DFT results

rev-vdW-DF2 run on freestanding 2H-WS2 (monolayer, 4% biaxial tensile strain) with one adsorbed Cl atom (remark: not checked against measurements) finished: binding energy of the free neutral atom to the sheet (positive if bound) = 0.98 eV
RPBE + transition-state theory with a kT/h prefactor run on O vacancy near the SiO2/Si0.75Ge0.25(110) interface, Si0.75Ge0.25 coherently strained to Si, 0.1 Å into the Si0.75Ge0.25 from interface 1, total charge 0, reaction: Si-Si + H2 → Si-H + H-Si (remark: one path at one site in one model; not checked against measurements) finished: log₁₀ of the forward reaction rate (s⁻¹) including zero-point energy at 125 °C = -15.6, log₁₀ of the forward reaction rate (s⁻¹) including zero-point energy at 400 °C = -3.7, log10(k_reverse [s⁻¹]) at 125 °C, incl. ZPE = -15.7, log10(k_reverse [s⁻¹]) at 400 °C, incl. ZPE = -3.8
r²SCAN ΔSCF on HSE06 geometries run on SiO2 on polar-face Al0.25Ga0.75N, N atom (bonded to 1 Al at 1.87 Å and 3 Ga at 1.92 to 1.95 Å; 3.1 Å from the defect's centre; 3.9 Å into the Al0.25Ga0.75N from the interface at the metal face (0001) of Al0.25Ga0.75N) at a Ga dangling bond (backed by three N) with Si in place of the Ga (charge +1; spin moment 1 μB; 0.8 Å into the Al0.25Ga0.75N from the interface at the metal face (0001) of Al0.25Ga0.75N) in a stack (remark: atoms' shifts narrowly missed their lab check; one small model of the interface; the mean of any spin-split line) finished: N 1s chemical shift relative to the same atom in the absence of the defect = 0.48 eV
r²SCAN with a full core hole run on Ga2O3 with an amorphous structure, O atom (neighbours Ga at 1.82 Å (which has 4 O), Ga at 1.94 Å (5 O), Ga at 1.98 Å (6 O); 2.28 Å from the defect) at an O vacancy (charge +2; the missing O was bonded to 3 Ga; nearest metals Ga at 2.1 Å, Ga at 2.1 Å, Ga at 2.2 Å, Ga at 3.1 Å and Ga at 3.1 Å), 1 eV line broadening, absolute energy scale set by the measured peak of ZnO (remark: not checked against measurements; a learned potential made the glass) finished: X-ray absorption cross-section σ at O K-edge peak 1 of 3 = 1.11 Mb, oxygen K-edge photoabsorption cross section at peak 2 of 3 = 0.88 Mb, O K-edge absorption cross section at the 3rd of 3 peaks = 0.70 Mb
r²SCAN run on zinc-blende gallium arsenide (F-43m), tantalum interstitial (Ta_i), overall spin moment 2 μB when the defect charge is +1, 1 μB when it is 0 (remark: one charge would lose its carrier to a band; such values missed their lab check) finished: 0 K emission peak width (FWHM) for capture of a VBM hole by the 0 charge state = 0.12 eV
r²SCAN run on TaN (tantalum nitride) (P-62m), brittle cleavage parallel to the (10-10) crystallographic plane, ε phase, cleaved between planes 1.50 Å apart, mixed Ta/N termination on one face and Ta termination on the other (remark: r2SCAN probably overstates the clean faces' magnetism) finished: cleavage stress σ at an opening of 0.15 Å (unrelaxed) = 33.2 GPa, cleavage stress σ at an opening of 0.3 Å (unrelaxed) = 50.6 GPa, cleavage stress σ at an opening of 0.45 Å (unrelaxed) = 57.3 GPa, cleavage stress σ at an opening of 0.51 Å (unrelaxed) = 57.8 GPa, cleavage stress σ at an opening of 0.6 Å (unrelaxed) = 57.0 GPa, cleavage stress σ at an opening of 0.8 Å (unrelaxed) = 50.3 GPa
r²SCAN+rVV10 run on a single Fe adatom on monolayer MoTe2, unreacted with the surface (remark: this method missed its lab check; an atom lies within the surface) finished: E_b = E_slab + E_atom − E_slab+atom = 3.46 eV
PBEsol ΔSCF on r²SCAN+rVV10 geometries run on bare InP(110), C atom (bonded to 3 H and N; one of 2 alike) of intact adsorbed SiMe3(NMe2), coverage 0.68 per nm² (remark: not checked against measurements) finished: C 1s CLS (reference: C bonded to 3 H and 1 N in gaseous TMSDMA) = -0.68 eV
transition-state theory on HSE06-D3(BJ)//r²SCAN+rVV10 run on Ge(111), with one H on each top Ge atom, etch step (*Ge)Si(OH)3 + HF(g) → *GeH + SiF(OH)3(g) (HF breaking the last Si-Ge back bond), 1.25 nm² cell (remark: r2SCAN+rVV10 missed its lab check on barriers) finished: log10 reaction rate (s⁻¹ per free site, from gas, 1 Torr, 25 °C) = -17.9, log10 reaction rate (s⁻¹ per free site, from gas, 1 Torr, 250 °C) = -9.5, log10 reaction rate (s⁻¹ per free site, from gas, 1 Torr, 600 °C) = -4.9, log10 k (k in s⁻¹, reaction from the adsorbed state, 25 °C) = -14.8, log10 k (k in s⁻¹, reaction from the adsorbed state, 250 °C) = -3.3, log10 k (k in s⁻¹, reaction from the adsorbed state, 600 °C) = 2.9
one-shot HSE06 on r²SCAN+rVV10 orbitals and geometries run on freestanding (010)-oriented HfO2 thin film 6 cation layers thick, cut from the ferroelectric orthorhombic Pca2_1 phase, polar axis c, 2×1 cell, bare, doped with 2 Gd for Hf and 1 O vacancy per 53 Å² cell, dopants in the second cation layer at the face with the higher vacuum level before doping (remark: not checked against measurements; the k-mesh can miss a band edge; 4f levels left out) finished: IE at the face with the higher vacuum level in the undoped film = 8.48 eV, I_P at the lower-vacuum-level face (pre-doping) = 8.92 eV, EA of the face with the higher vacuum level before doping = 2.89 eV, E_A at the face with the lower vacuum level prior to doping = 3.33 eV, theoretical energy gap (counting any surface states) = 5.6 eV
r²SCAN+rVV10 run on a 6-layer stack of WSe2 in AbA CaC AbA BcB AbA BcB stacking, sites lettered from the bottom, anions in capitals finished: lattice constant (fixed at the monolayer value) = 3.303 Å, electrostatic potential difference (vacuum above minus vacuum below) = -48.9 mV, out-of-plane 2D polarization (positive upward) = -0.433 pC/m
ωB97M-V/C-PCM//B3LYP-D4 run on the aqueous cleavage of the Si-Ge bond of Si(GeH3)(OH)2-GeH3 (a cluster model of SiGe) by HF, 2 further explicit waters, etchant at 1 mol/L, associative path (remark: this method missed its lab check; ωB97M-V's barriers for Ge and SiGe are far above those from measured etch rates) finished: Δ‡G at 25 °C (greatest increase from the reactants or any preceding local minimum) = 75.4 kJ/mol, per-bond log10 TST rate (rate in s⁻¹) for 1 M etchant at T = 25 °C = -0.4
ωB97M-V//ωB97X-D3(BJ) run on gas-phase protolysis Sc(acac)3 + HI → Sc(acac)2I + Hacac, Hacac: acetylacetone (enol), acac: acetylacetonate finished: Eckart κ(T) for the highest transition state at T = 100 °C = 1, Eckart κ(T) for the highest transition state at T = 200 °C = 1, Eckart κ(T) for the highest transition state at T = 300 °C = 1, Eckart κ(T) for the highest transition state at T = 400 °C = 1
RPBE//rev-vdW-DF2 run on reaction Ru(cod)(CO)3* → Ru(cod)(CO)2* + CO* on Ru(0001) precovered with 7.5 NH per nm², 1.59 nm² cell, cod: 1,5-cyclooctadiene (remark: the layer has a lower arrangement that the search missed; the clean surface's value is doubtful) finished: coverage-induced shift of the transition-state energy from its clean-surface value, both relative to the gas phase = 1.60 eV
HSE06 ΔSCF on r²SCAN+rVV10 geometries run on clean GaN(10-10) slab, Cl atom (in AlCl2; bonded to Al) of reacted AlCl3 (split into AlCl2 (on Ga and N) and Cl (on Ga)), at a coverage of 1.01/nm² (remark: its lab check passed, but had no case like this; other products may be lower) finished: Cl 2p3/2 binding energy (referenced to the vacuum level of the adsorbate-free surface, calibrated to one measured line) = 204.38 eV
optB88-vdW on rev-vdW-DF2 geometries run on unmodified AlN (10-10) surface, ordered monolayer of the carboxylic acid C13H26O2 (R-COOH → RCOO* + H*, R = dodecyl, H* on a surface anion), 2-molecule cell, 4.32 molecules/nm² (remark: this kind of calculation missed its lab check; such changes were mostly too negative) finished: work function change upon coating (vacuum level shift, no band bending) = -0.51 eV